Q: What does vdW-DF-cx give for the (001) surface of CrBr2 (P42/mnm) (7.5 Å film) (remark: doubtful: it includes the strain energy of another functional's geometry)?
A: The surface energy is 0.67 J/m^2.

Q: What does r²SCAN+SOC give for Ag2Zn2AlGaSe6 (P1) (remark: doubtful: it includes the strain energy of another functional's geometry)?
A: The enthalpy of mixing ΔH_mix from the Cm end members AgZnGaSe3 and AgZnAlSe3 is 0.337 meV per atom.

Q: What does mBEEF give for a freestanding sheet of MoV2S6 (C2/m) (layer number N = 1) (remark: doubtful: it includes the strain energy of another functional's geometry)?
A: The formation enthalpy is -0.78 eV atom⁻¹.

Task: estimate the DFT (LDA) result for NbZrHf2S8 (Pm).
Answer: near-Fermi-level density of states (DOS, window half-width ≈ 0.4 eV) 0.318 states/eV per atom

Task: estimate the WC result for AgSr2O2Br (11-20) (R-3m) (8.0 Å slab).
Answer: ionisation energy 3.68 eV

Task: estimate the r²SCAN+rVV10 result for a neutral interstitial O atom in RhAg2Br6 (P-31m) (27-atom simulation cell, with respect to the elemental phases) (remark: doubtful: it includes the strain energy of another functional's geometry).
Answer: ΔE_f 0.71 eV

Q: What does DFT-PBEsol give for the (10-10) surface of Zr2V3Ru (P63/mmc) (13.6 Å film)?
A: The near-Fermi-level density of states (DOS, window half-width ≈ 0.2 eV) is 1.115 states/eV per atom.

Task: estimate the DFT-HSE06 result for NiAu3 (P4/mmm) (remark: doubtful: it includes the strain energy of another functional's geometry).
Answer: formation enthalpy 0.10 eV atom⁻¹